With HSE06 on r2SCAN geometries, we obtain for an O atom (bonded to 3 In and 1 Zn; 3.72 Å from the defect) at an O vacancy with one H 2.8 Å away (charge -1; as H on metal; the missing O was bonded to 3 In; the metals nearest to the vacant site are In at 1.5 Å, In at 1.9 Å, In at 2.3 Å, In at 2.8 Å and In at 3.4 Å) in amorphous InZnO_x (In/Zn = 5/1) (remark: such values missed their lab check; a learned potential made the glass; metals trap two of the electrons, and in HSE06 such forms are almost never as stable as charge +1) a ¹⁷O quadrupole coupling constant (C_Q) of -2.33 MHz.
Calculations on the reaction Al(CH3CH(CH2)CH3)2(iPr-amd)* → Al(CH3CH(CH2)CH3)(iPr-amd)* + CH3CH(CH2)CH3* on Al-terminated Ni2Al3(10-11) (iPr-amd: N,N'-diisopropylacetamidinate) with RPBE//rev-vdW-DF2 yield an energy of the activated complex relative to the reactant in the gas phase of 1.71 eV.
With HISS + transition-state theory with r2SCAN prefactors, we obtain for a-In-Ga-O (In:Ga = 2:1) containing an H_i defect (mean of the values at the individual sites) (remark: a learned potential made the glass; not checked against measurements; only 9 of 32 sites gave a value; in r2SCAN it would probably ionise first at some sites; a larger cell would probably lower r2SCAN's barrier at most sites) a log10 of the rate in Hz at 100 °C for the lowest-barrier hop that takes H off a metal and into a hydroxyl, charge -1 of -4.9 and a log10 of the rate in Hz at 250 °C for the lowest-barrier hop that takes H off a metal and into a hydroxyl, charge -1 of 0.3.
With DFT (PBEsol), we obtain for an isolated Rh adatom on Hf(0001) (remark: the same calculation in r2SCAN+rVV10 missed its lab check on barriers) an E_a for hopping along the fast-diffusion direction of 0.370 eV.
Calculations on an O atom (bonded to S, and to Co of the surface) of intact adsorbed MeSO3H on Co(0001) (clean surface) (adsorbate coverage of 1.19 per nm²) with r2SCAN ΔSCF on r2SCAN+rVV10 geometries (remark: not checked against measurements; at best metastable, as a reacted form is lower) yield a core-level O 1s binding-energy shift (relative to O bonded to S in gaseous MeSO3H, 1.43 Å from its heavy neighbour, after adding the adsorbate-free surface's work function) of -1.38 eV, an initial-state part of the O 1s shift (relative to O bonded to S in gaseous MeSO3H, 1.43 Å from its heavy neighbour, after adding the adsorbate-free surface's work function) of 1.20 eV and a final-state (screening) part of the O 1s shift (relative to O bonded to S in gaseous MeSO3H, 1.43 Å from its heavy neighbour, after adding the adsorbate-free surface's work function) of -2.58 eV.
With hybrid DFT (HSE06), we obtain for the Ti-C pair (Ti_Si–C_Si) in beta-trisilicon tetranitride (spin-1/2 center with charge +1 and roughly C1 symmetry) a sum of C atomic spin populations of 0.00 electrons, a sum of N atomic spin populations of 0.98 electrons, a sum of Si atomic spin populations of 0.02 electrons and a sum of Ti atomic spin populations of 0.00 electrons.
Calculations on an unsupported (001) nanosheet comprising 6 cationic layers of t-HfO2 (P42/nmc) (reference cell for hkl: 3.6 × 3.6 × 5.2 Å, adsorbate loading per face: 2 NH3 per 25 Å²) with HSE06 on r2SCAN+rVV10 geometries (remark: not checked against measurements; the bare film is only metastable; it may have no barrier to the lower form; sensitive to the arrangement of H; only metastable) yield an ionisation potential shift relative to the clean slab (measured from the bulk valence band maximum, averaged over the two faces) of -3.76 eV.
With transition-state theory on r2SCAN+rVV10, we obtain for the reaction SiH2I2(g) → SiH2I* + I* (dissociative adsorption; SiH2I goes to the Si rest atom and I to the Si adatom) at an adatom and the nearest rest atom (bare Si and bare Si) on clean Si(111)-2×2 with adatoms (1.54 nm² cell) (remark: this method missed its lab check on barriers) a log10 of the rate constant in s⁻¹ from the adsorbed state at 800 °C of 11.0 and a log10 of the rate constant in s⁻¹ from the adsorbed state at 1000 °C of 11.2.
Calculations on N2H4* → NH2NH* + H* on Cp-precovered Mo(321) (2.4 Cp/nm²) (1.67 nm² of surface per periodic cell) with harmonic transition-state theory on rev-vdW-DF2 (remark: this method missed its lab check on clean surfaces' barriers; the layer has a lower arrangement that the search missed) yield a log10 of the forward rate constant in s⁻¹ at 200 °C of 10.4, a log10 of the forward rate constant in s⁻¹ at 300 °C of 10.8, a log10 of the forward rate constant in s⁻¹ at 400 °C of 11.2 and a base-10 logarithm of the per-site reverse rate constant in s⁻¹ at 300 °C and unit coverages of 2.1.
With hybrid DFT (HSE06), we obtain for the S-Li pair (S_O–Li_Ga) in monoclinic gallia (charge -1, spin 1/2, on the Ga site with 4 O at a mean 1.84 Å and the O site with 3 Ga at a mean 1.91 Å, about Cs symmetry, nucleus: Ga with 4 O at 1.83 to 1.87 Å, 3.29 Å from the atom with the most spin, mean of 2 alike) (remark: this charge is never the stable one; the isotropic part lacks core polarization) a gallium-69 hyperfine parameter along the principal axis of weakest coupling of -11.1 MHz, a middle principal value of A(⁶⁹Ga) by magnitude of -11.9 MHz and a ⁶⁹Ga A-tensor eigenvalue of largest magnitude of -12.2 MHz.
With G0W0@ωB97X-D3(BJ)//ωB97X-D3(BJ), we obtain for gaseous GeF2(OH) (name: difluoro(hydroxo)germanium) (remark: not checked against measurements) a binding energy of occupied level 13, counted from the highest, with levels of like energy grouped of 19.6 eV, a binding energy of occupied level 14, counted from the highest, with levels of like energy grouped of 20.1 eV, a binding energy of occupied level 15, counted from the highest, with levels of like energy grouped of 32.0 eV, a binding energy of occupied level 16, counted from the highest, with levels of like energy grouped of 36.4 eV and a binding energy of occupied level 17, counted from the highest, with levels of like energy grouped of 37.0 eV.
Calculations on the band of the W-O stretch of O bonded to Mo and three W (mixed with the antisymmetric W-O stretch of O bonded to Mo and three W; antisymmetric Mo-O stretch of O bonded to Mo and three W; the 3rd highest in wavenumber of 3 such; one mode per cell) at the reacting site after the step MoO2Cl* → MoO2* + Cl* (earlier: MoO2Cl2 dissociates at its bond to Cl) on W(110) (clean) (cell covering 1.1 square nanometres) with r2SCAN+rVV10 (remark: other bonds also changed, which the equation doesn't show; the product may have lower forms) yield an average length of the stretching bonds of 2.159 Å, a Cartesian spring constant between the bonded atoms along the internuclear axis of 4.7 eV/Å² and a portion of the band attributable to the stated motion of 62 %.
Calculations on (Ga, V):ZrO2, antipolar orthorhombic Pbca, Ga/(all cations) = 9.38%, V/(all cations) = 9.38% (stress-free, Zr26Ga3V3O64 SQS supercell, one configuration) with r2SCAN+rVV10 yield an average Bader charge of Ga of 2.02 e, an average Bader charge of Zr of 2.69 e, an average Bader charge of V of 2.32 e and an average Bader charge of O of -1.29 e.
With LAK on r2SCAN geometries, we obtain for C2/m β-Ga2O3 with 5.56% I-for-O substitution (3.2×10²¹ dopants per cm³) (periodic array of neutral dopants, site next to 3 Ga (1 tetrahedral), undoped r2SCAN lattice, no SOC) (remark: not checked against measurements) a Fermi energy above the conduction band edge for jellium doping of the pure host to the same electron density of 1.889 eV.
With PBEsol (partly with r2SCAN force constants) + T-matrix and Boltzmann transport, we obtain for I on Ge's site in diamond-cubic Ge (space group Fd-3m) (charge +1, no free-carrier scattering, 1e20 defects/cm³, 300 K, relaxation-time approximation) (remark: the same calculation in r2SCAN missed its lab check on dopants that give free carriers; rough, as its electronic state depends on the k-points; the host's gap nearly or wholly closes in this functional; the force constants are rough) a phonon frequency at 50% cumulative lattice thermal conductivity of 0.81 THz and a mean free path below which phonons carry 50% of the heat of 770 nm.
Calculations on an O atom (neighbours In at 2.09 Å (which has 6 O), In at 2.10 Å (5 O), In at 2.22 Å (5 O); 2.62 Å from the defect) at an O vacancy holding one H (charge -1; as H on metal; the missing O was bonded to 3 In and 1 Zn; nearest metals In at 2.0 Å, In at 2.0 Å, Zn at 2.3 Å, In at 2.7 Å and Zn at 3.2 Å) in a-In–Ga–Zn–O with cation ratio In:Ga:Zn = 4:2:3 with DFT (r2SCAN) (remark: such values missed their lab check; a learned potential made the glass; it may ionize in a larger cell; metals trap two of the electrons, and in HSE06 such forms are almost never as stable as charge +1; the sign means little, as η is near 1) yield a ¹⁷O quadrupole coupling constant (C_Q) of 3.70 MHz and an electric field gradient asymmetry parameter of 0.99.
With DD-RSH-CAM, we obtain for a substitutional Zr impurity at the Al site in InAlP2 (space group P-4m2) (remark: less sure for a partly filled d or f shell; this method missed its lab check) an ε(+/0) − E_v of 1.54 eV, an E_c − ε(+/0) of 0.83 eV, an ε(0/-) − E_v of 2.20 eV and an E_c − ε(0/-) of 0.17 eV.
With DFT (r2SCAN), we obtain for a Zn atom (bonded to 4 O; to 5 O without the defect; 3.85 Å from the defect) at an O vacancy holding two H (charge +2; as one H on metal and a hydroxyl; the missing O was bonded to 3 Ga; nearest metals Ga at 1.6 Å, Ga at 2.6 Å, Ga at 3.0 Å, Ga at 3.3 Å and Ga at 3.3 Å) in amorphous GaZnO_x (Ga/Zn = 5/1) (remark: such values missed their lab check; a learned potential made the glass) a ⁶⁷Zn NQCC (C_Q) of -11.5 MHz and an electric field gradient asymmetry parameter of 0.79.
Calculations on an In atom (bonded to 5 O at 2.04 to 2.26 Å) (the lower in coupling of 2 such) in amorphous InGaO_x (In/Ga = 1/1) (sample 6, generated by quenching, no defect introduced) with r2SCAN with semicore states (remark: such values missed their lab check, which had only other elements; a learned potential made the glass) yield a C_Q (e²qQ/h) of ¹¹⁵In of -199 MHz.
With DLPNO-CCSD(T)/CBS//B3LYP-D4 plus ωB97M-V/SMD solvation, we obtain for the aqueous reaction C2H8O2Si2 (SMILES C[Si]1(C)O[SiH2]O1) + H2O → Si(OH)(CH3)2(OSiH2OH) (undissociated species, c = 1 mol/L, pure H2O as implicit solvent only) (remark: checked against only a few measurements) a G(products) − G(reactants) at 25 °C of -79.1 kJ mol⁻¹.
With DD-PBE0 on HSE06 geometries, we obtain for the P-Fe pair (P_N–Fe_Ga) in alpha-gallium(III) nitride (charge state 0, total spin 5/2, approximate point group C3v) a sum of Fe atomic spin populations of 3.94 electrons, a sum of Ga atomic spin populations of 0.17 electrons, a sum of N atomic spin populations of 0.70 electrons and a sum of P atomic spin populations of 0.19 electrons.
Calculations on the band of the C-C stretch of CH3 bonded to C (mixed with the rock of CH3 bonded to C; antisymmetric N-C stretch of CH2 bonded to C and N; the higher in wavenumber of 2 such; one mode per cell) at the reacting site before the step O-H* + O-SiH2(NEt2)* → (O)2SiH2* + HNEt2 (earlier: SiH2(NEt2)2 binds at O-H and loses NEt2 as HNEt2) on amorphous InGaZnO4 with 6.9 OH per nm² (1.2 nm² cell) with rev-vdW-DF2 (remark: such values missed their lab check in r2SCAN+rVV10; one small patch, and a learned potential made the glass) yield a harmonic vibrational wavenumber ν̃ of 1045 cm-1.
With HSE06-D3(BJ)//r2SCAN+rVV10, we obtain for the etch step (*O)3Si(OH) + HCl(g) → (*O)3SiCl + H2O(g) (HCl replacing OH) on TMS-functionalized amorphous SiO2 with 2.1 O-TMS groups/nm² and 2.1 OH groups/nm² (at the Si atom initially coordinated to four O atoms at 1.60, 1.61, 1.62 and 1.65 Å, breaking the 1.62 Å bond, 1.45 nm² supercell) (remark: r2SCAN+rVV10 missed its lab check on barriers; one patch of a glass that a learned potential made; one site of one small amorphous model) an E_a (from the adsorbed state) of 1.31 eV, a TS energy relative to isolated reactants of 1.01 eV, an activation energy of the reverse reaction starting from the adsorbed products of 0.57 eV and an effective activation energy E_a,eff (largest rise from any state to any subsequent state, desorption included) of 1.31 eV.
With harmonic transition-state theory on optB88-vdW//rev-vdW-DF2, we obtain for the reaction Al(CH3)I* → Al(CH3)* + I* on Al/Cu-terminated θ-CuAl2(101) (remark: the same calculation in rev-vdW-DF2 missed its lab check on barriers) a log10 of the forward rate constant in s⁻¹ at 200 °C of 10.2, a log10 of the forward rate constant in s⁻¹ at 300 °C of 10.6, a log10 of the forward rate constant in s⁻¹ at 400 °C of 10.9 and a base-10 logarithm of the per-site reverse rate constant in s⁻¹ at 300 °C and unit coverages of 10.0.